crystal; symmetry; system; method; result
monoclinic I6LuSb; C2; atomically thin sheet, layer count 3; HSE06+D3; E_vac − E_CBM 3.37 eV
rhombohedral Co2Ni3Pt2; R-3m; (11-20) slab, film 6.5 angstroms in thickness; r2SCAN+rVV10; "density of states within about 0.2 eV of the Fermi energy 0.936 states/eV per atom; degree of spin polarisation around E_F -67.90 %; largest single-site spin moment (m_max) 2.169 Bohr magnetons"